Task: estimate the r²SCAN result for an O atom (bonded to 1 In and 2 Ga at 1.87 to 2.23 Å) in underdense amorphous InGaZnO4 of density 5.24 g/cm³ (quenched, defect-free, sample ID 1) (remark: such values missed their lab check; a learned potential made the glass).
Answer: ¹⁷O NMR quadrupolar coupling parameter C_Q 5.55 MHz and asymmetry parameter η of the electric field gradient tensor 0.80